Calculated properties

WPtSe2Te2 (space group #6)
functional: vdW-DF-cx
mean atomic volume: 23.7 Å³ per atom

InCuAg2 (space group #123)
functional: MACE-MPA-0 (machine-learned potential)
mean atomic volume: 17.5 Å³ per atom

FeB-type TiSi (space group #62), +1.5% isotropic strain within the (001) plane
functional: PET-MAD-S 1.6 (machine-learned potential)
mean atomic volume: 15.2 Å³ per atom

SnZrSe4 (space group #164)
functional: r2SCAN+D3(BJ)
mean atomic volume: 25.9 Å³ per atom

InGaAl2N4 (space group Cm), -2% biaxial strain in the (001) plane
functional: PBEsol
mean atomic volume: 11.6 Å³ per atom

AgAuNiPd (space group #8)
functional: PBE
mean atomic volume: 15.5 Å³ per atom

B2 AlPt
functional: r2SCAN
mean atomic volume: 14.4 Å³ per atom

monoclinic ZrLi2O3
functional: rigid-ion Morse (force field)
mean atomic volume: 10.1 Å³ per atom